First-principles data

compound	symmetry	case	theory	remark	result
hexagonal Ru	P6_3/mmc	decohesion at a (0001) layer of cobalt atoms substituting for ruthenium, Co sheet density 15.79 nm⁻² (1 per primitive in-plane cell), no net charge, cleaved between atomic layers 2.13 Å apart, then relaxed with Co on the surface	r2SCAN	-	net Bader charge of cobalt 0.08 e; minimum Co-Ru distance 2.522 Å; height h_Co above the highest host surface atom 1.98 Å; local magnetic moment on Co 2.03 Bohr magnetons
an extra Co atom in amorphous AlN	-	charge +1, mean over cells	r2SCAN	a learned potential made the glass	Bader charge of Co in the initial state of the migration 0.35 e; total spin magnetic moment at the initial NEB endpoint 2 Bohr magnetons; nearest-neighbor distance of Co in the initial state of migration 1.86 Å; strain energy of the glass in the initial state of migration 1.48 eV
Co atom inserted into amorphous ZrSiO4	-	charge state q = 0, lowest-energy site per supercell, averaged over supercells	r2SCAN	a learned potential made the glass; charge or spin leaves the guest in some cells	Co Bader charge 0.54 e; total spin moment of the cell 1 Bohr magnetons
RuSi	Pm-3m	Co migration by the interstitial mechanism	r2SCAN	-	q_Bader(Co) at the transition state -0.95 e; m_Co at the TS 0 Bohr magnetons; V_rel (saddle point) 20.0 Å³; closest Co-Si contact in the saddle-point configuration 1.97 Å; closest Co-Ru contact in the saddle-point configuration 2.14 Å
bare (0001)-oriented cobalt surface	-	surface Co atom (bonded to 9 Co, and to Ge of the adsorbate; level with the adsorbate-free surface's top heavy atom; one of 2 alike) beside reacted GeCl4 (split into Ge (on Co) and 4 × Cl (on Co)), adsorption density 1.19 nm⁻²	r2SCAN on r2SCAN+rVV10 geometries	other products may be lower	ground-state Bader charge of Co -0.08 e; Co Bader charge (core-hole state, incl. hole charge) -0.17 e; ground-state local spin moment of Co 1.67 Bohr magnetons; local spin moment ms(Co) with the core hole present 0.36 Bohr magnetons
added cobalt atom in amorphous silicon oxycarbide with 9% C and no H	-	charge: +1, configurational average over supercells	r2SCAN	the glass is a bond-switching model	Bader charge of Co in the initial state of the migration 0.83 e; total spin magnetic moment at the initial NEB endpoint 2 Bohr magnetons; nearest-neighbor distance of Co in the initial state of migration 2.01 Å; strain energy of the glass in the initial state of migration 0.45 eV
bare TiN(100) surface	-	Co atom (bonded to 3 C and H, and to N of the surface) of intact adsorbed CoCp(CO)2, adsorption density 0.86 nm⁻²	r2SCAN on r2SCAN+rVV10 geometries	partly dissociated, with a bond stretched by over 18%	ground-state Bader charge of Co 0.36 e; Co Bader charge (core-hole state, incl. hole charge) 0.30 e; adsorbate's uptake of Bader electrons in response to core ionisation (overstates the charge transfer) 0.80
CoSi	P213	B20 structure	r2SCAN	-	net Bader charge of Co on the site with 7 Si and 6 Co nearest neighbors -0.56 e; net Bader charge of Si on the site with 7 Co and 6 Si nearest neighbors 0.56 e